r²SCAN+rVV10 gives BF3 adsorbed on TiN(111), with a full layer of NH in the places of the next N (coverage 1.08 per nm², intact) (remark: an idealized termination) a shortest bond from adsorbate B to surface N of 1.59 Å, a shortest hydrogen bond (N-H···F, from the surface's H to the acceptor) of 2.00 Å and a largest change in B-F bond length on adsorption of 0.098 Å.